{"compound": "wurtzite CdS", "space_group": "P63mc", "system": "interstitial C", "method": "HSE06", "r_min(C–S), charge state q = +4 [Å]": 1.71, "r_min(C–S), charge state q = +3 [Å]": 1.75, "r_min(C–S), charge state q = +1 [Å]": 1.59, "r_min(C–S), charge state q = 0 [Å]": 1.66}